Mg2RhAl2In (C2/m)
functional: r2SCAN+SOC
remark: doubtful: the cell and its end members may not have kept one structure
energy of mixing from Mg2RhAl3 and Mg2RhIn3 in the R-3m structure: 24.45 meV/atom